Computed values

Task: estimate the DFT-r2SCAN result for an In atom (bonded to 5 O; 3.73 Å from the defect) at an O vacancy (charge +2; the missing O was bonded to 1 In, 1 Ga and 1 Zn; nearest metals Ga at 2.1 Å, In at 2.4 Å, Zn at 2.4 Å, Zn at 2.8 Å and In at 3.2 Å) in a-InGaZnO4 at a low density of 5.24 g/cm³ (remark: not checked against measurements; a learned potential made the glass; without the cell's charged background, about 0.2 eV higher per unit of positive charge; with the core hole its sign may differ).
Answer: initial-state In 1s binding energy relative to the average for indium in the defect-free film 0.12 eV and In 1s BE shift (initial state only, same atom, defective minus pristine) 0.03 eV